DFT results

DD-PBE0 on HSE06 geometries predicts that a pair made of an Y dopant on an Al site and a Zr dopant on an Al site in AlN (charge 0, spin 1/2, about Cs symmetry, nucleus: Al with 4 N at 1.84 to 1.90 Å, 5.59 Å from the atom with the most spin, mean of 2 alike) has a ²⁷Al quadrupolar coupling constant of 3.36 MHz and an integrated spin magnetization in the atom's Voronoi volume of 0.001 electrons.